Simulation summary

We ran r2SCAN+rVV10 on orthorhombic sodium hydroxide and found that its theoretical E_gap is 3.72 eV.
When CdAl2Sb2Te (P3m1) is calculated with r2SCAN+rVV10, the theoretical E_gap is 1.65 eV.
We ran r2SCANh on Lu6YIn5O18 (Cm) and found that its theoretical E_gap is 3.33 eV.
We ran HSE06 on Hg3InI4 (Cmcm) and found that its theoretical E_gap is 0.00 eV.
We ran HSE06 on K2CuTaS4 (Fddd) and found that its theoretical E_gap is 3.41 eV.
When GaAsTe (Pnma) is calculated with HSE06, the theoretical E_gap is 0.77 eV.
We ran HSE06 on ordered Ba0.5Ca0.5Cl2 (P2/c) and found that its theoretical E_gap is 6.83 eV.
We ran HSEsol on Hg27SeS26 (F-43m) and found that its theoretical E_gap is 0.29 eV.